With r2SCAN+SOC, we obtain for the (110) surface plane of AgSn₄Se₅ (I4/m) (6.5 Å thick layer) a density of states within about 0.2 eV of the Fermi energy of 0.372 states/eV per atom.

Calculations on CaPdIn₂ (Cmcm) with HSE03 yield a density of states within about 0.2 eV of the Fermi energy of 0.362 states/eV per atom.

With r2SCAN, we obtain for a (0001) slab of Ag₃Ga₂ (thickness ≈ 11 Å) a density of states within about 0.2 eV of the Fermi energy of 0.284 states/eV per atom.

With r2SCAN, we obtain for the (110) surface plane of V₄Fe₅Al (P4/mmm) (8.0 Å thick layer) (remark: doubtful) a density of states within about 0.2 eV of the Fermi energy of 0.865 states/eV per atom, a spin polarization near EF of -15.73 % and a maximum spin magnetic moment on a single atom of 2.644 μB.

With PBEsol, we obtain for the (10-10) surface plane of Ru₃PtGa₄ (R-3m) (6.1 Å thick layer) a density of states within about 0.2 eV of the Fermi energy of 0.896 states/eV per atom.

With rVV10, we obtain for CrZrTaC₃ (Imm2) a density of states within about 0.2 eV of the Fermi energy of 0.441 states/eV per atom, a spin polarization near EF of 43.77 % and a maximum spin magnetic moment on a single atom of 2.174 μB.

With PBEsol, we obtain for the (110) surface plane of Y₄AuAl₃ (P4/mmm) (7.6 Å thick layer) a density of states within about 0.2 eV of the Fermi energy of 0.996 states/eV per atom.

With r2SCAN+rVV10, we obtain for the (0001) surface plane of TaNi₃ (R-3m) (6.4 Å thick layer) a density of states within about 0.2 eV of the Fermi energy of 0.639 states/eV per atom.

With vdW-DF3-opt1, we obtain for the (100) surface plane of NbNiGe (Pnma) (12.5 Å thick layer) a density of states within about 0.2 eV of the Fermi energy of 0.868 states/eV per atom.

With HISS, we obtain for the (110) surface plane of RuCoCuAl (F-43m) (6.1 Å thick layer) (remark: doubtful: the cell's symmetry or starting geometry may have kept it from a lower structure) a density of states within about 0.2 eV of the Fermi energy of 0.207 states/eV per atom, a spin polarization near EF of 13.91 % and a maximum spin magnetic moment on a single atom of 1.933 μB.

Calculations on the (010) surface plane of TiV₂Mn (Immm) (12.4 Å thick layer) with HSE06 yield a density of states within about 0.2 eV of the Fermi energy of 0.679 states/eV per atom.

Calculations on the (100) surface of Ba3Al2Sn2 (Immm) (4.6 Å film) with r2SCAN yield a density of states within about 0.2 eV of the Fermi energy of 1.226 states/eV per atom.

Calculations on the (010) surface of BaAg5Ga2 (Immm) (11.3 Å film) with HSE06 (remark: doubtful) yield a density of states within about 0.2 eV of the Fermi energy of 0.460 states/eV per atom.

Calculations on the (100) surface plane of IrPt₃ (P4/nmm) (5.5 Å thick layer) with PBEsol (remark: doubtful) yield a density of states within about 0.2 eV of the Fermi energy of 1.466 states/eV per atom.

With r2SCAN, we obtain for Ni₃S₂ (R32) a density of states within about 0.2 eV of the Fermi energy of 0.400 states/eV per atom.

With PBEsol, we obtain for the (101) surface plane of FeSn₄ (P4/mcc) (8.5 Å thick layer) a density of states within about 0.2 eV of the Fermi energy of 0.679 states/eV per atom, a spin polarization near EF of -15.80 % and a maximum spin magnetic moment on a single atom of 1.704 μB.

With PBEsol, we obtain for the (100) surface plane of Mg₂Rh₂Si (P4/mbm) (6.1 Å thick layer) a density of states within about 0.2 eV of the Fermi energy of 0.646 states/eV per atom.

Calculations on the (101) surface plane of Ir₂PdGa₃ (P4/mmm) (14.0 Å thick layer) with HSE06 yield a density of states within about 0.2 eV of the Fermi energy of 0.218 states/eV per atom.

Calculations on the (100) surface plane of InTeS (Cmcm) (7.8 Å thick layer) with HSE12s+SOC (remark: doubtful) yield a density of states within about 0.2 eV of the Fermi energy of 0.288 states/eV per atom.

With LDA, we obtain for a (110) slab of ZrTaRu (thickness ≈ 11 Å, Rh substituted for the outermost Ru) a density of states within about 0.2 eV of the Fermi energy of 0.871 states/eV per atom.

With r2SCAN+SOC, we obtain for the (101) surface plane of B11 TiAg (5.4 Å thick layer) (remark: doubtful) a density of states within about 0.2 eV of the Fermi energy of 1.056 states/eV per atom.

Calculations on the (110) surface plane of TiHfNbC₃ (I4mm) (6.7 Å thick layer) with r2SCAN yield a density of states within about 0.2 eV of the Fermi energy of 0.260 states/eV per atom.

With LDA, we obtain for a (110) film of PtCuAl (about 8 Å thick, with Ag for the outermost Cu) a density of states within about 0.2 eV of the Fermi energy of 0.401 states/eV per atom.

With r2SCAN, we obtain for the (100) surface plane of YZn₄Ga₂ (Cmmm) (10.1 Å thick layer) a density of states within about 0.2 eV of the Fermi energy of 0.337 states/eV per atom.

With HSE06, we obtain for the (110) surface plane of PdAl₂ (Fm-3m) (18.7 Å thick layer) a density of states within about 0.2 eV of the Fermi energy of 0.317 states/eV per atom.

Calculations on a (100) slab of Rh₂AgSn₂ (thickness ≈ 11 Å, indices referred to the ordered cell) with r2SCAN yield a density of states within about 0.2 eV of the Fermi energy of 0.514 states/eV per atom.

Calculations on Zr₄RuAlC₂ (P-6m2) with HSE06 yield a density of states within about 0.2 eV of the Fermi energy of 0.513 states/eV per atom.

With PBEsol, we obtain for BaCuSn (P4/nmm) a density of states within about 0.2 eV of the Fermi energy of 0.614 states/eV per atom, a G_VRH of 16.82 GPa, an aggregate Young's modulus Y (VRH) of 43.55 GPa, an elastic stiffness constant C11 of 82.20 GPa, an elastic stiffness constant C12 of 18.78 GPa and an elastic stiffness constant C13 of 19.19 GPa.

With LDA, we obtain for a (001) film of ZrNb2Mo2 (about 9 Å thick (on the ordered crystal's own axes)) a density of states within about 0.2 eV of the Fermi energy of 1.145 states/eV per atom.

Calculations on Sr₄Cu₂Al₃ (C2/m) with optPBE-vdW yield a density of states within about 0.2 eV of the Fermi energy of 0.655 states/eV per atom.

Calculations on the (10-10) surface plane of Ba₂PdSn₆ (P-3m1) (5.9 Å thick layer) with r2SCAN yield a density of states within about 0.2 eV of the Fermi energy of 0.387 states/eV per atom.

With v2-sregTM, we obtain for the (001) surface plane of PdAsS (P2₁3) (8.9 Å thick layer) a density of states within about 0.2 eV of the Fermi energy of 0.452 states/eV per atom.